| crystal | space group | system | method | result |
|---|---|---|---|---|
| DyBi2O4I | P4/mmm | electrons | DFT-HSE06 | thermopower at 600 K for a doping level of 1e+18 cm⁻³ -406 μV K⁻¹; thermopower at 600 K for a doping level of 1e+19 cm⁻³ -216 μV K⁻¹; thermopower at 600 K for a doping level of 1e+20 cm⁻³ -72 μV K⁻¹ |
| BiCaO3 | R3, No. 146 | CB electrons | r2SCAN + SOC | thermopower at 600 K for a doping level of 1e+18 cm⁻³ -796 μV K⁻¹; thermopower at 600 K for a doping level of 1e+19 cm⁻³ -597 μV K⁻¹; thermopower at 600 K for a doping level of 1e+20 cm⁻³ -399 μV K⁻¹; thermopower at 600 K for a doping level of 1e+21 cm⁻³ -199 μV K⁻¹ |